Calculated properties

According to PET-OMat-S (machine-learned potential), IrRu₃Ge₄ (R3, #146) has an enthalpy of formation of -0.2 eV/atom. At the HSE06 hybrid DFT level, Sr2ScAuS6 (Fm-3m) shows a calculated VBM–CBM gap of 0.0 eV. At the PET-OMAD-S (machine-learned potential) level, Cd₂Al₃GaTe₈ (C2, #5) shows a K0 of 29 GPa. At the r2SCAN meta-GGA level, Sr₂CN₂H₂ (P3̄m1, #164) shows a calculated VBM–CBM gap of 3.4 eV. According to rSCAN, Li₆PO₅I (F4̄3m, #216) has an effective mass of electrons of 0.52 mₑ. According to HSE06 hybrid DFT, Sr₂W₃O₈ (C2/m, #12) (biaxial ε∥ = -1.2%, (010) plane) has a calculated VBM–CBM gap of 0.0 eV. According to HSE06 hybrid DFT, Co3RuNi4Si4 (P-1) (+2% biaxial strain in the (100) plane) has an electronic density of states near the Fermi level (within about 0.4 eV) of 0.494 states/eV per atom. At the v2-sregTM level, Y₂NiPdGe (Imm2, #44) shows a calculated VBM–CBM gap of 0.0 eV. According to DFT (PBEsol), TiNbNi₂Zn₂ (P3̄m1, #164) has an atomic volume of 13 Å³ per atom. According to EAM (force field), Ti₃TaCo₄ (R3̄m, #166) has an elastic stiffness constant C44 of 30.13 GPa, a polycrystalline Poisson's ratio ν (Hill average) of 0.405, a polycrystalline longitudinal sound velocity of 4.648 km/s, a shear sound speed (polycrystalline) of 1.856 km/s and an elastic Debye temperature θD of 258.9 K. According to rVV10, C₆Br₆ (P2₁/c, #14) (biaxial ε∥ = +1.5%, (100) plane) has an effective mass of electrons of 0.54 mₑ. According to MACE-MPA-0 (machine-learned potential), Ag2CaSiSSe3 (Cm) has a K0 of 33 GPa.